Simulation summary

| Crystal | Method | Remark | Migration barrier of the pair of substitutional P and a vacancy on Ru sites (along [1-210]) [eV] | Migration barrier of the pair of substitutional P and a vacancy on Ru sites (along [10-1-2]) [eV] | Migration barrier of the P interstitial or interstitialcy (along [1-210]) [eV] | Migration barrier of the P interstitial or interstitialcy (along [10-1-2]) [eV] |
|---|---|---|---|---|---|---|
| P diffusion along the (10-11)[1-210] symmetric tilt grain boundary in hcp Ru | r2SCAN | this method missed its lab check | 2.08 | 2.45 | 1.34 | 2.60 |